{"compound": "Na3AmSb2", "space_group": "P-3m1", "method": "r2SCAN+rVV10", "energy of formation [eV per atom]": -0.67}
{"compound": "Bi3Ga3La10", "space_group": "P-62m", "method": "DFT-r2SCAN", "nearest neighbours (La–La) [Å]": 3.07, "nearest neighbours (La–Ga) [Å]": 3.21, "nearest neighbours (La–Bi) [Å]": 3.24}
{"compound": "Sn2CaN2", "space_group": "R-3m", "system": "119Sn Mössbauer spectrum", "method": "r2SCAN+rVV10", "isomer shift against CaSnO3 or SnO2 (Sn) [mm/s]": 2.73, "quadrupole splitting (Sn) [mm/s]": 1.65, "field gradient Vzz (Sn) [×10²¹ V/m²]": -19.9, "field gradient's asymmetry (Sn)": 0.00}
{"compound": "PbCu4(AsO4)3", "space_group": "P-1", "method": "DFT-HSE06", "calculated least direct gap [eV]": 1.24}
{"compound": "BiY6As3Se2", "space_group": "C2/m", "method": "r2SCAN+rVV10", "absorption of a small sphere in water (400 to 700 nm) [μm²/μm³]": 9.9, "absorption of a small sphere in water (700 to 1350 nm) [μm²/μm³]": 15}
{"compound": "Fr3IF2", "space_group": "Immm", "method": "r2SCAN+rVV10", "nearest neighbours (Fr–F) [Å]": 2.90, "nearest neighbours (Fr–I) [Å]": 3.97}
{"compound": "Cs2S2O8", "space_group": "P21/c", "method": "DFT-r2SCAN", "mean Bader basin volume (Cs) [Å³]": 36.1, "mean Bader basin volume (S) [Å³]": 4.0, "mean Bader basin volume (O) [Å³]": 17.5}
{"compound": "Al2ZnNi2", "space_group": "P-3m1", "method": "DFT-r2SCAN", "absorption of a small sphere in water (400 to 700 nm) [μm²/μm³]": 22, "absorption of a small sphere in water (700 to 1350 nm) [μm²/μm³]": 6.5}
{"compound": "SnAl4In3Ba2", "space_group": "P-4m2", "method": "DFT-r2SCAN", "elastic constant (C11) [GPa]": 70.7, "elastic constant (C12) [GPa]": 40.3, "elastic constant (C13) [GPa]": 28.7, "elastic constant (C33) [GPa]": 91.0, "elastic constant (C44) [GPa]": 36.7, "elastic constant (C66) [GPa]": 27.6}
{"compound": "Tc2VTi", "space_group": "Fm-3m", "method": "DFT-r2SCAN", "unscreened plasma energy of free electrons [eV]": 6.76, "lowest plasmon [eV]": 11.07, "sunlight absorbed by an opaque piece [%]": 37, "daylight through a 10 nm film [%]": 16, "mean interband ε2 from 800 to 2500 nm": 31}
{"compound": "Mg4Te3Se", "space_group": "P-4m2", "method": "r2SCAN+rVV10", "shear modulus [GPa]": 13.9, "Young's modulus [GPa]": 37.5, "Poisson ratio": 0.35, "density [g/cm³]": 3.70, "hydrostatic bulk modulus [GPa]": 41.2, "universal anisotropy index": 1.0}
{"compound": "GaTi2Sb3", "space_group": "P-4m2", "method": "DFT-r2SCAN", "bulk modulus [GPa]": 98}
{"compound": "AuAgSrBa", "space_group": "Amm2", "method": "DFT-r2SCAN", "quadrupole coupling size (Sr) [MHz]": 19.6, "highest NQR line (Sr) [MHz]": 3.26, "field gradient Vzz (Ag) [×10²¹ V/m²]": 7.45, "field gradient's asymmetry (Ag)": 0.10}
{"compound": "Pt14WV", "space_group": "P4/mmm", "method": "DFT-r2SCAN", "net moment [μB per atom]": 0.00}
{"compound": "Bi2La4N", "space_group": "I4/mmm", "method": "r2SCAN+rVV10", "states at Fermi level with spin-orbit coupling [per eV per atom]": 0.56}
{"compound": "Rb2CuBr4", "space_group": "P4/mmm", "method": "r2SCAN+rVV10", "net moment [μB per atom]": 0.00}
{"compound": "Pd3Cu2Ga4", "space_group": "C2/m", "method": "DFT-r2SCAN", "electrons per atom (filled shells, Pd 4d)": 9.3, "band centre from the Fermi level (filled shells, Pd 4d) [eV]": -3.58, "electrons per atom (filled shells, Cu 3d)": 9.8, "band centre from the Fermi level (filled shells, Cu 3d) [eV]": -3.00, "electrons per atom (filled shells, Ga 4s)": 1.1, "band centre from the Fermi level (filled shells, Ga 4s) [eV]": -6.79}
{"compound": "K6Si2O7", "space_group": "P2_1/c", "method": "DFT-r2SCAN", "distance to the next valence band [eV]": 0.00}
{"compound": "MnNa2KBr6", "space_group": "P1", "method": "DFT-HSE06", "sizes of the largest moments within atomic spheres (Mn) [μB]": 4.00}
{"compound": "PaCeCa2P4", "space_group": "P2/m", "method": "DFT-r2SCAN", "magnetisation [T]": 0.055, "spin polarisation at Fermi level [%]": 70}
{"compound": "C32H26CoF6N4O6", "space_group": "P-1", "method": "r2SCAN+rVV10", "energy above hull [meV/atom]": 266, "cohesive energy [eV/atom]": 5.10, "density [g/cm³]": 1.69}
{"compound": "AlInSe3", "space_group": "Cmc2_1", "method": "r2SCAN+rVV10", "mean Bader basin volume (In) [Å³]": 16.7, "mean Bader basin volume (Al) [Å³]": 6.5, "mean Bader basin volume (Se) [Å³]": 35.1}
{"compound": "LaAu4Si2", "space_group": "Cmmm", "method": "DFT-r2SCAN", "states at the Fermi level per eV per atom of its element (La 5d)": 0.42, "states at the Fermi level per eV per atom of its element (La 4f)": 0.12, "states at the Fermi level per eV per atom of its element (Au 5d)": 0.082, "states at the Fermi level per eV per atom of its element (Si 3p)": 0.27}
{"compound": "Ag6Br5F", "space_group": "P3m1", "method": "r2SCAN+rVV10", "field gradient Vzz (F) [×10²¹ V/m²]": 0.53, "field gradient's asymmetry (F)": 0.00}